DFT results

DFT (PBE) gives Cu4SeTe3 [P-6m2] a D(E) averaged from about 0.2 eV below to about 0.2 eV above EF of 0.418 states/eV per atom.